[LAK with a full core hole on r²SCAN geometries] amorphous InGaZnO4 of low density (5.53 g/cm³), O atom (neighbours In at 2.09 Å (which has 6 O), In at 2.09 Å (6 O), In at 2.16 Å (6 O)), defect-free, quenched sample 3, 1 eV broadening, energy scale calibrated to ZnO's measured peak (remark: such values missed their lab check; a learned potential made the glass): O K-edge absorption threshold (taken at a cross-section of 0.25 Mb) = 531.31 eV, O K-edge absorption centroid position in the 528–548 eV window = 538.22 eV, O K-edge NEXAFS peak position (1st of 2) = 533.2 eV, O K-edge photoabsorption peak location (no. 2 of 2) = 538.7 eV